Calculated properties

Within r2SCAN+rVV10, TaCl₅ on C-type (bixbyite) In₂O₃(111) after fluorination to 3.4 bridging F per square nanometre (molecularly adsorbed at 0.56 per nm²) (remark: a bond of the surface opens) is found to have a minimum Cl-In distance between adsorbate Cl and surface In of 2.50 Å, a minimum Ta-O distance between adsorbate Ta and surface O of 1.92 Å and a maximum change in Ta–Cl bond length upon adsorption of 0.310 Å.